First-principles data

At the RPBE//r²SCAN+rVV10 level, the reaction O-H* + GaEt3 → O-GaEt2* + C2H6 (first ligand exchange) on alpha-cristobalite SiO₂ (101) surface, single silanol coverage 4.9 /nm² (1.63 nm² cell) (remark: r2SCAN+rVV10 missed its lab check on barriers) shows an energy barrier measured from the adsorbed state of 0.66 eV, a transition state energy with respect to the isolated reactants of 0.94 eV, an E_a,rev (from adsorbed products) of 1.67 eV and an overall energy barrier including desorption (largest rise from any state to a later one) of 0.94 eV.
According to LAK on r²SCAN geometries, an In atom (with a share of the trapped electrons; neighbours O at 2.07, 2.16 and 2.28 Å; nearest metal In at 3.08 Å; 2.8 Å from the defect) at an O vacancy holding one H (charge -1; as H on metal; the missing O was bonded to 3 In and 1 Zn; nearest metals Zn at 1.8 Å, In at 2.2 Å, In at 2.7 Å, In at 2.8 Å and In at 3.4 Å) in amorphous oxide with a metal composition of In:Ga:Zn = 2:1:1 (remark: such values missed their lab check, which had only other elements; a learned potential made the glass; it may ionize in a larger cell; metals trap two of the electrons, and in HSE06 such forms are almost never as stable as charge +1) has a ¹¹⁵In quadrupolar coupling constant C_Q of 282 MHz and a quadrupole asymmetry parameter η of 0.68.
According to r²SCAN+rVV10//rev-vdW-DF2, CH₂NC(CH₃)NC* → CHNC(CH₃)NC* + H* on Ir(111) (remark: the same calculation in rev-vdW-DF2 missed its lab check) has an E_TS − E_IS, with the adsorbed reactant as initial state of 0.44 eV.
According to optB88-vdW//r²SCAN+rVV10, the reaction HfI4 → HfI4* (between the inhibitors) at a full inhibitor layer of acetylacetone (enol) (bound by Hacac → C5H7O2* + ½ H2; 2.7 per nm²) on clean Cu(111) surface (1.48 nm² cell) (remark: not checked against measurements; the inhibitors move aside, over an unknown barrier; the top may be a constrained point on the way into the layer) has a TS energy relative to separated reactants of -0.35 eV and a reaction barrier from the adsorbed state of 0.29 eV.
At the r²SCAN+rVV10 level, MgCp2 adsorbed on bare amorphous InGaZnO4 (coverage 0.86 per nm², intact) (remark: partly dissociated, with a bond stretched by over 18%; one small patch, and a learned potential made the glass; at best metastable, as a reacted form is lower in r2SCAN+rVV10) shows a shortest bond length between an C atom of the adsorbate and an Ga atom of the surface of 2.28 Å, a shortest bond length between an C atom of the adsorbate and an Zn atom of the surface of 2.15 Å, a shortest bond length between an Mg atom of the adsorbate and an O atom of the surface of 1.93 Å, a largest change in Mg-C bond length on adsorption of 1.812 Å and a largest Δd(C-C) on adsorption of -0.030 Å.
According to HSE06 on r²SCAN+rVV10 geometries, a bilayer van der Waals heterostructure of ZrS₂ on GaSe in the antiparallel AbbA BaC configuration (sites lettered from the bottom, anions in capitals, strained to a common lattice) (remark: not checked against measurements) has a valence-band maximum (VBM) energy referenced to the upper vacuum level, at a fraction 0.17 of the path from Γ to K of -6.311 eV, a projected weight of the highest-energy valence band state on layer 1 from the bottom of 92 %, a projected weight of the highest-energy valence band state on layer 2 from the bottom of 8 %, a M-point conduction-band minimum (CBM) measured from the upper-surface vacuum level of -5.042 eV, a contribution of layer 1 from the bottom to the conduction band minimum of 1 % and a contribution of layer 2 from the bottom to the conduction band minimum of 99 %.
At the TASK on r²SCAN geometries level, 4H-SiC (P63mc) with As on 0.781% of the C sites (3.8×10²⁰ cm⁻³) (periodic array of neutral dopants, site beside 4 Si (hexagonal), at the undoped r2SCAN lattice, site symmetry 3m, no spin-orbit coupling) (remark: not checked against measurements; another form is close in energy, and other methods may prefer it) shows a penetration of the Fermi level into the conduction band of 0.184 eV.
At the detailed balance with unit sticking on rev-vdW-DF2 level, adsorbed CH₃I on Ru(0001) (remark: this method missed its lab check on binding energies) shows a log10 of the rate constant for desorption in s⁻¹ at 200 °C of 1.9, a log10 of the rate constant for desorption in s⁻¹ at 300 °C of 4.1 and a log10 of the rate constant for desorption in s⁻¹ at 400 °C of 5.7.
At the r²SCAN+rVV10 on r²SCAN geometries level, a single interstitial Ru atom in a-La₂Si₂O₇ (charge +2, Fermi level at mid-gap, mean over cells' lowest sites) (remark: not checked against measurements; a learned potential made the glass) shows a heat of solution relative to bulk Ru of 2.61 eV and a dissolution energy with respect to a free Ru atom of -4.06 eV.
According to a mean-field microkinetic model on RPBE//rev-vdW-DF2 (worse than guessing on published processes), thermal ALD of PtSi on Si-terminated PtSi(011) (axes b < a < c) from Pt(acac)2, then SiCl4, then H2 (doses: 10 Pa for 2 s then 100 Pa for 10 s then 100 Pa for 10 s, with 5 s purges, acac: acetylacetonate) (remark: this model missed its lab check; the model has no sink for the precursor's carbon, so any that stays limits growth; saturation is unsure, as dense layers rebuild the surface; no growth of PtSi; that may be false, as this functional puts deposition too far uphill) has a net GPC (Pt, 400 °C) of 0.00 atoms/nm² and a net GPC (Si, 400 °C) of 0.00 atoms/nm².
According to PBE0-D3(BJ)//ωB97X-D3(BJ), the gas-phase ion-pair formation e⁻ + CuCl(NCMe) → Cu(NCMe)⁺ + Cl⁻ + e⁻ (NCMe: acetonitrile) (remark: not checked against measurements) has an E_th (thermochemical, 0 K) of 7.10 eV.
According to r²SCAN ΔSCF on r²SCAN+rVV10 geometries, a C atom (bonded to H and 2 C, and to Mo of the surface; C-C 1.43 to 1.46 Å, C-surface Mo 2.21 Å; one of 2 alike) of intact adsorbed benzaldehyde on clean Mo(110) surface (coverage 0.89 per nm²) (remark: not checked against measurements) has a core-level C 1s binding-energy shift (relative to C bonded to H and 2 C in gaseous benzaldehyde, 1.38 and 1.39 Å from its heavy neighbours, after adding the adsorbate-free surface's work function) of -2.10 eV, an initial-state part of the C 1s shift (relative to C bonded to H and 2 C in gaseous benzaldehyde, 1.38 and 1.39 Å from its heavy neighbours, after adding the adsorbate-free surface's work function) of 0.75 eV and a final-state (screening) part of the C 1s shift (relative to C bonded to H and 2 C in gaseous benzaldehyde, 1.38 and 1.39 Å from its heavy neighbours, after adding the adsorbate-free surface's work function) of -2.85 eV.